{"formula": "the reaction H2* → 2 H* on Al/Ir-terminated IrAl(110) precovered with 8.8 CH3 per nm²", "case": "1.02 nm² cell", "xc": "optB88-vdW//rev-vdW-DF2", "remark": "the same calculation in rev-vdW-DF2 missed its lab check on clean surfaces' barriers; the barrier may be too low, as DFT didn't follow the whole path", "activation barrier from the adsorbed reactant [eV]": 1.45, "reverse activation barrier from the separately adsorbed products [eV]": 1.95, "energy of the transition state relative to the gas-phase reactant [eV]": 1.37}
{"formula": "reaction RuCp2* → Ru(cyclo[CCHCHCHCH])(Cp)* + H* on Al-terminated RuAl(100) precovered with 2.5 (Cp) per nm²", "case": "A = 1.61 nm²", "xc": "rev-vdW-DF2", "remark": "this method missed its lab check on clean surfaces' barriers; the saddle has no imaginary mode on a rigid slab; the barrier may be too low, as DFT didn't follow the whole path; DFT didn't follow the whole path", "activation barrier from the adsorbed reactant [eV]": 1.52, "energy of the transition state relative to the gas-phase reactant [eV]": 0.88}
{"formula": "the reaction Si2H6* → 2 SiH3* on Mo(110) precovered with 1.7 (CH3)3CN per nm²", "case": "1.75 nm² cell", "xc": "optB88-vdW//rev-vdW-DF2", "remark": "the same calculation in rev-vdW-DF2 missed its lab check on clean surfaces' barriers; an adsorbed state may be short-lived; only a state on top of the layer, and a chemisorbed one may have been missed; it may split as it lands; the path may rise further; only an estimate, as no saddle converged; further bonds break past the saddle", "activation barrier from the adsorbed reactant [eV]": 0.45}
{"formula": "the reaction Rh(C2H4)2(acac)* → Rh(C2H4)(acac)* + C2H4* on Rh(111) precovered with 10.2 O per nm²", "case": "1.57 nm² cell, acac: acetylacetonate", "xc": "RPBE//rev-vdW-DF2", "remark": "includes a transfer of charge that depends on the cell, and is probably overstated; the reactant is unbound in this method, so this means little", "activation barrier from the adsorbed reactant [eV]": 0.71}
{"formula": "dissociation of Ir(acac)(CO)2* into Ir(CO)2* and acac* on Ir(211) holding 2.2 Si adatoms per nm²", "case": "1.82 nm² cell, acac: acetylacetonate", "xc": "optB88-vdW//rev-vdW-DF2", "remark": "the same calculation in rev-vdW-DF2 missed its lab check on clean surfaces' barriers; the saddle has no imaginary mode on a rigid slab", "activation barrier from the adsorbed reactant [eV]": 0.72, "energy of the transition state relative to the gas-phase reactant [eV]": -2.60}
{"formula": "the reaction CHCHC(C)CHCH* → CHCHCCHCH* + C* on Si-terminated HfSi(210) (axes b < c < a)", "xc": "r²SCAN+rVV10//rev-vdW-DF2", "remark": "the same calculation in rev-vdW-DF2 missed its lab check; the surface itself rearranges", "activation barrier from the adsorbed reactant [eV]": 0.93}
{"formula": "reaction Al(hfac)Cl2* → AlCl2* + hfac* on Al/Cu-terminated θ-CuAl2(101)", "case": "hfac: hexafluoroacetylacetonate", "xc": "optB88-vdW//rev-vdW-DF2", "remark": "the same calculation in rev-vdW-DF2 missed its lab check; the surface itself rearranges; DFT didn't follow the whole path", "activation barrier from the adsorbed reactant [eV]": 1.04}
{"formula": "CH3CHCH2* dissociation to CH3CCH2* + H* on the HfN(100) surface exposing both Hf and N", "xc": "rev-vdW-DF2", "remark": "this method missed its lab check", "activation barrier from the adsorbed reactant [eV]": 0.91, "energy of the transition state relative to the gas-phase reactant [eV]": -0.02}
{"formula": "reaction Al(CH3CH(CH2)CH3)Cl* → AlCl* + CH3CH(CH2)CH3* on Al/Cu-terminated η2-CuAl(001) (axes b < c < a)", "xc": "rev-vdW-DF2", "remark": "this method missed its lab check; the saddle has no imaginary mode on a rigid slab", "activation barrier from the adsorbed reactant [eV]": 0.61}
{"formula": "the reaction Zn(C2H5)(dmap)* → Zn(C2H5)* + dmap* on Ni(111)", "case": "dmap: 1-dimethylamino-2-propoxide", "xc": "r²SCAN+rVV10//rev-vdW-DF2", "remark": "the same calculation in rev-vdW-DF2 missed its lab check", "activation barrier from the adsorbed reactant [eV]": 0.29, "energy of the transition state relative to the gas-phase reactant [eV]": -2.54}
{"formula": "reaction Ni(acac)2* → Ni(CH3C(O)CHC(CH2)O)(acac)* + H* on Ni/Si-terminated NiSi(010) (axes b < a < c)", "case": "acac: acetylacetonate", "xc": "rev-vdW-DF2", "remark": "this method missed its lab check; the barrier may be far too high, as the path may not begin at the reactant's lowest pose", "activation barrier from the adsorbed reactant [eV]": 1.06, "energy of the transition state relative to the gas-phase reactant [eV]": -2.70}
{"formula": "the reaction TiBr2* → TiBr* + Br* on Si/Ti-terminated C54-TiSi2(131) (axes a < b < c)", "xc": "RPBE//rev-vdW-DF2", "remark": "the saddle has no imaginary mode on a rigid slab", "activation barrier from the adsorbed reactant [eV]": 0.97}
{"formula": "the reaction Co(tmeda)Cl2* → Co(CH3N(CH3)CH2CHN(CH3)CH3)Cl2* + H* on Si-terminated CoSi2(111) precovered with 8.1 Cl per nm²", "case": "1.49 nm² cell, tmeda: tetramethylethylenediamine", "xc": "r²SCAN+rVV10//rev-vdW-DF2", "remark": "the same calculation in rev-vdW-DF2 missed its lab check on clean surfaces' barriers; the surface itself rearranges; the barrier may be far too high, as the path may not begin at the reactant's lowest pose", "activation barrier from the adsorbed reactant [eV]": 2.45}
{"formula": "decomposition of the NO adsorbate to N and O adatoms on aluminum-terminated NiAl(100)", "xc": "rev-vdW-DF2", "remark": "this method missed its lab check", "activation barrier from the adsorbed reactant [eV]": 0.03}
{"formula": "the reaction W(CH3)6* → W(CH3)5* + CH3* on Si-terminated tetragonal WSi2(112) precovered with 4.8 I per nm²", "case": "1.24 nm² cell", "xc": "rev-vdW-DF2", "remark": "this method missed its lab check on clean surfaces' barriers; the barrier may be too high, as the path starts above the reactants' lowest state; the surface itself rearranges; the layer rearranges into a higher form than its reference, and a lower one may exist; the path may rise further; only an estimate, as no saddle converged", "activation barrier from the adsorbed reactant [eV]": 0.80, "energy of the transition state relative to the gas-phase reactant [eV]": 0.44}
{"formula": "splitting of surface-bound Ta(CH3O)5(NH) into surface-bound Ta(CH3O)5 and NH on the nitrogen-terminated (10-11) face of the epsilon phase of TaN", "xc": "optB88-vdW//rev-vdW-DF2", "remark": "the same calculation in rev-vdW-DF2 missed its lab check; a much lower path may exist", "activation barrier from the adsorbed reactant [eV]": 1.85}